DFT results

[r2SCAN meta-GGA] K3V5O14 (space group P31m): electrons per atom (filled shells, K 3p) = 6.0, band centre from the valence band top (filled shells, K 3p) = -11.00 eV, electrons per atom (filled shells, V 3d) = 2.9, band centre from the valence band top (filled shells, V 3d) = -3.22 eV, electrons per atom (filled shells, O 2p) = 4.8, band centre from the valence band top (filled shells, O 2p) = -2.14 eV
[r2SCAN+rVV10] RbYZnS3 (space group Cmcm): electrons per atom (filled shells, Rb 4p) = 6.0, band centre from the valence band top (filled shells, Rb 4p) = -9.95 eV, electrons per atom (filled shells, Y 4d) = 1.8, electrons per atom (filled shells, Zn 3d) = 10, band centre from the valence band top (filled shells, Zn 3d) = -6.09 eV, electrons per atom (filled shells, S 3p) = 5.0
[r2SCAN meta-GGA] Ni4Rh (space group I4/mmm): electrons per atom (filled shells, Ni 3d) = 8.8, band centre from the Fermi level (filled shells, Ni 3d) = -2.34 eV, electrons per atom (filled shells, Rh 4d) = 8.3, band centre from the Fermi level (filled shells, Rh 4d) = -3.25 eV
[r2SCAN+rVV10] BeCl₄Cs₂ (space group Pnma): electrons per atom (filled shells, Cs 5p) = 6.0, band centre from the valence band top (filled shells, Cs 5p) = -5.78 eV, electrons per atom (filled shells, Cl 3p) = 5.6, band centre from the valence band top (filled shells, Cl 3p) = -1.00 eV
[r2SCAN+rVV10] BaCuPdSr (space group R3m): electrons per atom (filled shells, Ba 5p) = 6.0, band centre from the Fermi level (filled shells, Ba 5p) = -14.18 eV, electrons per atom (filled shells, Pd 4d) = 9.7, band centre from the Fermi level (filled shells, Pd 4d) = -2.98 eV, electrons per atom (filled shells, Cu 3d) = 9.8, band centre from the Fermi level (filled shells, Cu 3d) = -2.76 eV
[r2SCAN+U] LaFeGe2O7 (space group P21/c): electrons per atom (filled shells, Ge 4s) = 0.5, band centre from the valence band top (filled shells, Ge 4s) = -7.17 eV, electrons per atom (filled shells, Ge 4p) = 1.0, band centre from the valence band top (filled shells, Ge 4p) = -4.01 eV, electrons per atom (filled shells, O 2p) = 5.0, band centre from the valence band top (filled shells, O 2p) = -2.36 eV
[r2SCAN meta-GGA] Hf5TiIn6 (space group Immm): electrons per atom (filled shells, In 5p) = 2.3, band centre from the Fermi level (filled shells, In 5p) = -3.19 eV
[r2SCAN+U] Cr2P3TeO12 (space group Cc): electrons per atom (filled shells, Te 5p) = 2.3, band centre from the valence band top (filled shells, Te 5p) = -4.06 eV, electrons per atom (filled shells, O 2p) = 5.0, band centre from the valence band top (filled shells, O 2p) = -4.31 eV
[r2SCAN+rVV10] GeSbSe2I (space group C2/m): electrons per atom (filled shells, Se 4p) = 4.4, band centre from the valence band top (filled shells, Se 4p) = -3.31 eV, electrons per atom (filled shells, I 5p) = 5.2, band centre from the valence band top (filled shells, I 5p) = -2.54 eV
[r2SCAN+rVV10] C₈H₁₈ClLiN₂O₄ (space group Fdd2): electrons per atom (filled shells, H 1s) = 0.6, band centre from the valence band top (filled shells, H 1s) = -5.29 eV, electrons per atom (filled shells, Cl 3p) = 5.8, band centre from the valence band top (filled shells, Cl 3p) = -0.09 eV
[r2SCAN meta-GGA] CuOTl (space group I4̄m2): electrons per atom (filled shells, O 2p) = 5.0, band centre from the valence band top (filled shells, O 2p) = -3.86 eV
[r2SCAN+U] CoF₆Sr (space group R3̄): electrons per atom (filled shells, Co 3d) = 6.7, band centre from the valence band top (filled shells, Co 3d) = -3.43 eV, electrons per atom (filled shells, F 2p) = 5.6, band centre from the valence band top (filled shells, F 2p) = -2.03 eV